Calculated properties

Sc2GeSb2Se7 (space group P-3m1), +1.5% biaxial strain in the (0001) plane
functional: DFT (LDA)
remark: doubtful
hole mass (harmonic mean over directions): 0.778 m_e

zinc metagermanate (space group C2/c, monoclinic), +3.6% axial strain in the [001] direction
functional: PBE+D3(BJ)
remark: doubtful
hole mass (harmonic mean over directions): 5.915 m_e

gallium aluminum indium arsenide (Ga4AlIn3As8) (space group R3m, rhombohedral)
functional: SCAN
hole mass (harmonic mean over directions): 0.109 m_e

lead titanium tin oxide (Pb2TiSnO6) (space group Pmm2, orthorhombic), +1.5% equibiaxial strain in (001), other strain components zero
functional: DFT-PBEsol
hole mass (harmonic mean over directions): 0.620 m_e
energy relative to the unstrained cell: 5.502 meV/atom
mean in-plane stress, positive in tension: 4.730 GPa

magnesium cadmium zinc oxide (Mg6CdZnO8) (space group P4/mmm, tetragonal), +1% axial strain in the [001] direction
functional: DFT-PBE
hole mass (harmonic mean over directions): 0.637 m_e

Ga3InSSe3 (space group P3m1, trigonal), +0.5% axial strain in the [0001] direction
functional: r²SCAN+rVV10
hole mass (harmonic mean over directions): 0.338 m_e

B2HfMgO6 (space group R-3, rhombohedral)
functional: DFT-PBEsol
hole mass (harmonic mean over directions): 2.086 m_e
shear modulus (Hill average): 82.03 GPa
Young's modulus (Hill average): 207.7 GPa
elastic constant C11: 321.5 GPa
elastic constant C12: 100.4 GPa

As2CdMgO7 (space group C2, monoclinic)
functional: DFT-PBEsol
hole mass (harmonic mean over directions): 2.277 m_e

ordered In0.5Al1.5O3 (space group R3, rhombohedral), under biaxial strain of -0.75% in the (10-10) plane
functional: DFT-PBE
remark: doubtful
hole mass (harmonic mean over directions): 2.078 m_e

Li3Bi2PS6 (space group P-3m1)
functional: DFT-PBE
remark: doubtful
hole mass (harmonic mean over directions): 5.149 m_e

ordered Ge0.75Si0.25O2 (space group C2/m, monoclinic), +2.25% [100] uniaxial strain, lateral dimensions fixed
functional: DFT-PBEsol
hole mass (harmonic mean over directions): 1.355 m_e
energy relative to the unstrained cell: 4.140 meV/atom
uniaxial stress, positive in tension: 6.632 GPa

rhombohedral BFO (space group R3c, rhombohedral), under biaxial strain of +1.5% in the (0001) plane
functional: DFT (r2SCAN)
hole mass (harmonic mean over directions): 1.438 m_e
largest spin moment on one atom: 3.963 μB
energy relative to the unstrained cell: 5.068 meV/atom
mean in-plane stress, positive in tension: 4.566 GPa
lab value: unstrained BiFeO3 (R3c): ordered moment 3.8 μB (for Fe, approximate)

ordered Sc0.75Al0.25N (space group C2/m, monoclinic)
functional: DFT-PBE
remark: doubtful: the gap is so narrow that the bands may be inverted
hole mass (harmonic mean over directions): 0.401 m_e

RuO4 (space group P-43n), at 2 GPa
functional: r²SCAN+rVV10
hole mass (harmonic mean over directions): 3.221 m_e

orthorhombic silver(I) sulfate
functional: DFT-PBE
remark: doubtful
hole mass (harmonic mean over directions): 1.194 m_e

titanium orthosilicate (space group P-3m1, trigonal)
functional: DFT (LDA)
remark: doubtful
hole mass (harmonic mean over directions): 1.063 m_e

Sc2YAlN4 (space group Cm)
functional: DFT-PBEsol
hole mass (harmonic mean over directions): 0.468 m_e
shear modulus (Hill average): 122.2 GPa
Young's modulus (Hill average): 300.0 GPa

ordered Sn0.1Si0.4Ge0.5 (space group Imm2, orthorhombic)
functional: GFN1-xTB (tight binding)
remark: doubtful: the gap is so narrow that the bands may be inverted
hole mass (harmonic mean over directions): 0.310 m_e

BiNa2O4Sb (space group P1, triclinic)
functional: RPBE+D3
hole mass (harmonic mean over directions): 1.230 m_e

ordered W0.25Mo0.75S2 (space group Imm2, orthorhombic)
functional: r²SCAN+rVV10
hole mass (harmonic mean over directions): 0.663 m_e

GeSi2O6 (space group C222)
functional: DFT (LDA)
remark: doubtful
hole mass (harmonic mean over directions): 2.803 m_e

cubic AlLaO3 (space group Pm-3m), +1% uniaxial strain along [110]
functional: r²SCAN+D3(BJ)-ATM+SOC
remark: doubtful
hole mass (harmonic mean over directions): 0.960 m_e

magnesium cadmium tin oxide (MgCdSn2O6) (space group R3, rhombohedral)
functional: DFT-PBEsol
hole mass (harmonic mean over directions): 2.193 m_e

gamma-NOTa, +1.6% [100] uniaxial strain, lateral dimensions fixed
functional: RPBE
remark: doubtful
hole mass (harmonic mean over directions): 1.188 m_e

14H-carborundum (space group P3m1, trigonal), -1.6% axial strain in the [1-100] direction
functional: GFN1-xTB (tight binding)
hole mass (harmonic mean over directions): 1.098 m_e
lab value: unstrained SiC (4H, P63mc): hole mass 1 m_e (300 K)

In2ScGaO6 (space group P-6m2)
functional: DFT (r2SCAN)
remark: doubtful
hole mass (harmonic mean over directions): 1.769 m_e

Cs2IBr (space group Fm-3m)
functional: DFT-PBEsol
remark: doubtful
hole mass (harmonic mean over directions): 1.028 m_e

TiSi2O6 (space group C222)
functional: rSCAN
hole mass (harmonic mean over directions): 2.069 m_e

ordered Zr0.25Ti0.75O2 (space group Cm, monoclinic)
functional: r²SCAN+D3(BJ)-ATM
remark: doubtful
hole mass (harmonic mean over directions): 4.438 m_e

ordered Al0.75In0.25P (space group P-43m, cubic), under biaxial strain of -0.5% in the (001) plane
functional: DFT-PBE
hole mass (harmonic mean over directions): 0.352 m_e

Cd4HgS5 (space group Imm2), +3% biaxial strain in the (001) plane
functional: DFT (LDA)
hole mass (harmonic mean over directions): 0.137 m_e
energy relative to the unstrained cell: 6.389 meV/atom
mean in-plane stress, positive in tension: 1.376 GPa

W2Mo2S5Se3 (space group Pm), -1.2% uniaxial strain along [100]
functional: GFN1-xTB (tight binding)
hole mass (harmonic mean over directions): 1.021 m_e
energy relative to the unstrained cell: 1.326 meV/atom
uniaxial stress, positive in tension: -1.989 GPa